When Sc₂ZnAl₃ (Pmm2) is calculated with HSE06 hybrid DFT (remark: doubtful), the density of states within about 0.4 eV of the Fermi energy is 0.395 states/eV per atom.
We ran HSE06 hybrid DFT on Si substituting for Ga (site 3 of 4) in Ga7AlSb8 (Amm2) (1 in 14) and found that its theoretical largest gap near E_F is 0.543 eV and its theoretical gap between the highest occupied and lowest unoccupied levels is 0.000 eV.
We ran DD-PBE0 on a neutral Zr-site vacancy (next to 6 S) in Hf₃Zr₂S₆Se₄ (P3m1) (45-atom cell) and found that its theoretical largest gap near E_F is 0.803 eV and its theoretical gap between the highest occupied and lowest unoccupied levels is 0.803 eV.
We ran HSE06 hybrid DFT on the WIr₅Al₄(101) surface (P4/mmm) (11.4 Å film) and found that its electron work function is 3.85 eV.
We ran GGA-PBEsol on Fe3Ni4Ga (I4/mmm) and found that its elastic constant C13 is 163.6 GPa, its elastic constant C33 is 302.1 GPa, its elastic constant C44 is 117.4 GPa, its largest local magnetic moment (spin contribution) is 2.517 μ_B, its Poisson's ratio from the Hill-averaged bulk and shear moduli is 0.308 and its polycrystalline longitudinal sound velocity is 5.992 km/s.
We ran MACE-MPA-0 (machine-learned potential) on AuAlS2 (P42/m) and found that its min. optical phonon freq. at Γ (imag. as negative) is 48.82 cm-1.
We ran r2SCAN meta-GGA on the Pt₂AuSn₆(10-10) surface (P-31m) (5.8 Å film) and found that its average nearest-neighbor distance is 2.602 angstrom, its film thickness measured between the outermost atomic centers is 3.621 angstrom and its shortest interatomic distance d_min is 2.582 angstrom.
We ran Hartree-Fock on W at the In position in chalcopyrite silver indium telluride (1 in 8) and found that its net spin magnetization integrated over the cell is 1 μ_B and its largest local magnetic moment (spin contribution) is 0.859 μ_B.
When NbS₂H (R3m) is calculated with HSE06+D3, the a is 3.297 angstrom, the unit-cell edge length c is 18.92 angstrom, the mass per unit volume is 4.420 g cm⁻³, the average nearest-neighbor distance is 2.200 angstrom and the mean interlayer spacing ⟨d⟩ is 6.308 angstrom.
When Pb at the Ta position in TaW₇ (P4/mmm) (1 in 4) is calculated with r2SCAN+rVV10, the density of states within about 0.4 eV of the Fermi energy is 0.378 states/eV per atom.
We ran SOGGA11 on Cl substituting for Te in ZrTe (P-6m2) (1 in 18) (remark: doubtful: it includes the strain energy of another functional's geometry) and found that its substitution energy E_sub is 1.99 eV.
When P at the Te position (5-fold site) in Ba₂SnTe₃ (P-1) (1 in 18) is calculated with HSE06 hybrid DFT (remark: doubtful: the cells may differ in a second way, such as a distortion that only some of them made, so their differences needn't come from the stated change), the substitution energy E_sub is 2.08 eV.
We ran GGA-PBEsol on the In₂Te(001) surface (C2/m) (12.4 Å film) and found that its average nearest-neighbor distance is 3.008 angstrom, its film thickness measured between the outermost atomic centers is 10.06 angstrom and its shortest interatomic distance d_min is 2.881 angstrom.
We ran rev-vdW-DF2 on neutral antisite Pd on the Mg sublattice in MgPd₅Ga (P4/mmm) (28-atom cell) and found that its density of states within about 0.4 eV of the Fermi energy is 0.783 states/eV per atom.
When the BaPdInSn₂(100) surface (I4mm) (9.7 Å film) is calculated with HISS, the density of states within about 0.2 eV of the Fermi energy is 0.423 states/eV per atom.
When a neutral K-site vacancy in KPbIrH₆ (P3m1) (72-atom cell) is calculated with HSE06 hybrid DFT, the theoretical largest gap near E_F is 1.102 eV, the theoretical gap between the highest occupied and lowest unoccupied levels is 0.648 eV, the net spin magnetization integrated over the cell is 1 μ_B and the largest local magnetic moment (spin contribution) is 0.149 μ_B.